gas-phase abstraction Ru(CH2CHCHCH2)(PhEt) + H → Ru(cyclo[C(CHCH3)CHCHCHCHCH])(CH2CHCHCH2) + H2, PhEt: ethylbenzene
functional: PW6B95-D3(BJ)//ωB97X-D3(BJ)
remark: the same calculation in ωB97M-V missed its lab check on activation energies
enthalpy barrier at 298 K with respect to the free reactants on the doublet potential energy surface: 9.1 kJ mol⁻¹

the gas-phase protolysis Si(CH3)4 + HCOOH → Si(CH3)3(OCHO) + CH4
functional: PBE0-D3(BJ)//ωB97X-D3(BJ)
remark: the same calculation in ωB97M-V missed its lab check on activation energies
activation enthalpy ΔH‡ at 298 K for the singlet pathway from isolated reactants: 160.1 kJ mol⁻¹

gas-phase reaction SbH2Et → SbH + C2H6
functional: PBE0-D3(BJ)
remark: not checked against measurements; the products need a change of spin
enthalpy of activation at 298 K (one step): 172.6 kJ mol⁻¹
entropy of activation at 298 K and 1 bar (one step): 6 J/(mol K)

gas-phase reaction Ta(NtBu)(NMe2)3 + NH3 → Ta(NtBu)(NH2)(NMe2)2 + HNMe2
functional: r²SCAN-D4//PBE0-D3(BJ)
remark: not checked against measurements; the barrier from the reactants' complex may be much higher
Δ‡H (one step, 298 K, from separated reactants): 23.3 kJ mol⁻¹

gas-phase reaction InH2(vinyl) → InH + C2H4
functional: ωB97M-V//PBE0-D3(BJ)
remark: not checked against measurements
enthalpy of activation at 298 K (one step): 232.3 kJ mol⁻¹
single-step Gibbs free energy barrier at 298 K and 1 bar: 231 kJ mol⁻¹
single-step Gibbs free energy barrier at 500 K and 1 bar: 231 kJ mol⁻¹
single-step Gibbs free energy barrier at 700 K and 1 bar: 231 kJ mol⁻¹

gas-phase reaction Y(iPr-fmd)3 + NH3 → Y(NH2)(iPr-fmd)2 + HiPr-fmd, iPr-fmd: N,N'-diisopropylformamidinato
functional: ωB97M(2)//PBE0-D3(BJ)
remark: not checked against measurements; the saddle lies below the separated products; the barrier from the reactants' complex may be much higher
Δ‡H (one step, 298 K, from separated reactants): 9.1 kJ mol⁻¹

gas-phase reaction Y(EtCp)3 + HF → Y(EtCp)2F + EtCpH
functional: ωB97M-V//PBE0-D3(BJ)
remark: not checked against measurements; the reactants first form a complex; the barrier from the reactants' complex may be much higher
Δ‡H (one step, 298 K, from separated reactants): -29.6 kJ mol⁻¹
apparent Gibbs free energy barrier of the single step at 298 K and 1 bar, relative to infinitely separated reactants: 15 kJ mol⁻¹
apparent Gibbs free energy barrier of the single step at 500 K and 1 bar, relative to infinitely separated reactants: 46 kJ mol⁻¹
apparent Gibbs free energy barrier of the single step at 700 K and 1 bar, relative to infinitely separated reactants: 78 kJ mol⁻¹

the gas-phase oxidative addition Pt(CH3)2(cod) + CH4 → PtH(CH3)3(cod), cod: 1,5-cyclooctadiene
functional: r²SCAN-D4//ωB97X-D3(BJ)
remark: the same calculation in ωB97M-V missed its lab check on activation energies
activation enthalpy ΔH‡ at 298 K for the singlet pathway from isolated reactants: 196.5 kJ mol⁻¹

gas-phase reaction AlH(CH3)Cl → Al(CH2)Cl + H2
functional: RPBE//PBE0-D3(BJ)
remark: the same calculation in ωB97M-V missed its lab check on main-group barriers
activation enthalpy at 298 K (one step): 278.8 kJ mol⁻¹

gas-phase ligand exchange GeCl4 + Al(N(CH3)2)3 → GeCl3N(CH3)2 + Al(N(CH3)2)2Cl
functional: ωB97M-V//ωB97X-D3(BJ)
remark: not checked against measurements
activation enthalpy ΔH‡ at 298 K for the singlet pathway from isolated reactants: -7.3 kJ mol⁻¹

gas-phase reaction Se(OiPr)2 + NH3 → Se(NH2)(OiPr) + iPrOH
functional: r²SCAN-D4//ωB97M-V
remark: not checked against measurements; the barrier from the reactants' complex may be much higher
Δ‡H (one step, 298 K, from separated reactants): 118.2 kJ mol⁻¹

TiCl4 + Si2H6 → Ti(SiH3)Cl3 + SiH3Cl (silylation, gas phase)
functional: CCSD(T)//ωB97X-D3(BJ)
remark: not checked against measurements; its basis overbinds saddles with such heavy atoms, so the barrier is probably too low
activation enthalpy ΔH‡ at 298 K for the singlet pathway from isolated reactants: 179.2 kJ mol⁻¹

gas-phase reaction Ti(OEt)4 + NH3 → Ti(NH2)(OEt)3 + EtOH
functional: ωB97M(2)//PBE0-D3(BJ)
remark: not checked against measurements; the saddle lies below the separated products; the barrier from the reactants' complex may be much higher
Δ‡H (one step, 298 K, from separated reactants): 52.7 kJ mol⁻¹

gas-phase reaction Pt(MeCp)Me3 + H2O → Pt(MeCp)Me2(OH) + CH4
functional: ωB97M(2)//PBE0-D3(BJ)
remark: not checked against measurements; the barrier from the reactants' complex may be much higher
Δ‡H (one step, 298 K, from separated reactants): 188.2 kJ mol⁻¹

gas-phase reaction SiMe3(iPr) → SiHMe3 + propene
functional: PBE0-D3(BJ)
remark: not checked against measurements
enthalpy of activation at 298 K (one step): 364.4 kJ mol⁻¹
entropy of activation at 298 K and 1 bar (one step): 1 J/(mol K)

oxidative addition Ru(tmm)(CO)2(g) + N2H4(g) → Ru(NH2)2(tmm)(CO)2(g), tmm: trimethylenemethane
functional: PW6B95-D3(BJ)//ωB97X-D3(BJ)
remark: the same calculation in ωB97M-V missed its lab check on activation energies; spin-contaminated
activation enthalpy ΔH‡ at 298 K for the singlet pathway from isolated reactants: 173.6 kJ mol⁻¹

gas-phase protolysis SiH3N(CH3)2 + HCOOH → SiH2(N(CH3)2)(OCHO) + H2
functional: r²SCAN-D4//ωB97X-D3(BJ)
remark: the same calculation in ωB97M-V missed its lab check on activation energies
activation enthalpy ΔH‡ at 298 K for the singlet pathway from isolated reactants: 59.4 kJ mol⁻¹

gas-phase abstraction Si(CH3)3(N(CH3)2) + H → Si(CH3)3(N(CH2)(CH3)) + H2
functional: PW6B95-D3(BJ)//ωB97X-D3(BJ)
remark: the same calculation in ωB97M-V missed its lab check on activation energies
enthalpy barrier at 298 K with respect to the free reactants on the doublet potential energy surface: -1.2 kJ mol⁻¹

the gas-phase reaction HfCp2Me2 + H2O → HfCpMe2(OH) + CpH
functional: ωB97M-V//PBE0-D3(BJ)
remark: not checked against measurements; the barrier from the reactants' complex may be much higher
Δ‡H (one step, 298 K, from separated reactants): 91.0 kJ mol⁻¹
apparent Gibbs free energy barrier of the single step at 298 K and 1 bar, relative to infinitely separated reactants: 133 kJ mol⁻¹
apparent Gibbs free energy barrier of the single step at 500 K and 1 bar, relative to infinitely separated reactants: 163 kJ mol⁻¹
apparent Gibbs free energy barrier of the single step at 700 K and 1 bar, relative to infinitely separated reactants: 192 kJ mol⁻¹

gas-phase reaction InMe2(NHtBu) → InMe2(NH2) + Me2C=CH2
functional: PBE0-D3(BJ)
remark: not checked against measurements
enthalpy of activation at 298 K (one step): 260.4 kJ mol⁻¹
entropy of activation at 298 K and 1 bar (one step): 5 J/(mol K)

the gas-phase reaction Co(acac)2 → Co(acac)(CH3) + CH3C(O)CHCO, acac: acetylacetonate
functional: ωB97M(2)//PBE0-D3(BJ)
remark: the same calculation in ωB97M-V missed its lab check on main-group barriers; the saddle lies below the separated products; a bond opens before this saddle, over an unknown barrier
activation enthalpy at 298 K (one step): 246.8 kJ mol⁻¹

gas-phase reaction GeH3(nPr) → GeH2 + C3H8
functional: r²SCAN-D4//PBE0-D3(BJ)
remark: the same calculation in ωB97M-V missed its lab check
enthalpy of activation at 298 K (one step): 225.9 kJ mol⁻¹

gas-phase oxidative addition Pt(CH3)2(cod) + SiH2Cl2 → PtH(SiHCl2)(CH3)2(cod), cod: 1,5-cyclooctadiene
functional: PBE0-D3(BJ)//ωB97X-D3(BJ)
remark: the same calculation in ωB97M-V missed its lab check on activation energies
activation enthalpy ΔH‡ at 298 K for the singlet pathway from isolated reactants: 37.3 kJ mol⁻¹

gas-phase ligand-exchange reaction TiCl4 + SiH3N(CH3)2 → Ti(N(CH3)2)Cl3 + SiH3Cl
functional: r²SCAN-D4//ωB97X-D3(BJ)
remark: not checked against measurements
activation enthalpy ΔH‡ at 298 K for the singlet pathway from isolated reactants: 34.5 kJ mol⁻¹

oxidative addition reaction RhCl(CO) + CH4 → RhH(CH3)Cl(CO) in the gas phase
functional: PW6B95-D3(BJ)//ωB97X-D3(BJ)
remark: the same calculation in ωB97M-V missed its lab check on activation energies
activation enthalpy ΔH‡ at 298 K for the triplet pathway from isolated reactants: 122.3 kJ mol⁻¹

gas-phase reaction Zn(OiPr)2 + H2O → Zn(OH)(OiPr) + iPrOH
functional: ωB97M(2)//PBE0-D3(BJ)
remark: not checked against measurements; the saddle lies below the separated products; the reactants first form a complex; the barrier from the reactants' complex may be much higher
Δ‡H (one step, 298 K, from separated reactants): -19.5 kJ mol⁻¹

gas-phase reaction GeH3(OtBu) → GeH2 + tBuOH
functional: CCSD(T)//PBE0-D3(BJ)
remark: not checked against measurements
enthalpy of activation at 298 K (one step): 231.1 kJ mol⁻¹

gas-phase reaction Hf(CH3)2Cp2 + SiH(OSiH3)3 → Hf(Si(OSiH3)3)(CH3)2Cp + CpH, second reactant: a molecular model of a hydride; surface modeled: silica
functional: ωB97M-V//ωB97X-D3(BJ)
remark: not checked against measurements
activation enthalpy ΔH‡ at 298 K for the singlet pathway from isolated reactants: 232.2 kJ mol⁻¹

gas-phase reaction SiCl3(NMe2) → SiHCl3 + MeN=CH2
functional: ωB97M-V//PBE0-D3(BJ)
remark: not checked against measurements
enthalpy of activation at 298 K (one step): 318.7 kJ mol⁻¹
single-step Gibbs free energy barrier at 298 K and 1 bar: 319 kJ mol⁻¹
single-step Gibbs free energy barrier at 500 K and 1 bar: 321 kJ mol⁻¹
single-step Gibbs free energy barrier at 700 K and 1 bar: 322 kJ mol⁻¹

gas-phase reaction Zr(MeCp)2Me(OMe) → Zr(MeCp)2HMe + HCHO
functional: CCSD(T)//PBE0-D3(BJ)
remark: not checked against measurements; the saddle lies below the separated products
enthalpy of activation at 298 K (one step): 229.6 kJ mol⁻¹

gas-phase reaction Ge(OEt)4 + HF → GeF(OEt)3 + EtOH
functional: CCSD(T)//PBE0-D3(BJ)
remark: not checked against measurements; the barrier from the reactants' complex may be much higher
Δ‡H (one step, 298 K, from separated reactants): 31.9 kJ mol⁻¹

gas-phase reaction MoCp2 + Si(NH2)4 → MoH(NHSi(NH2)3)Cp2, second reactant: a molecular model of an amino group; surface modeled: silicon nitride
functional: PW6B95-D3(BJ)//ωB97X-D3(BJ)
remark: not checked against measurements
activation enthalpy ΔH‡ at 298 K for the singlet pathway from isolated reactants: 47.5 kJ mol⁻¹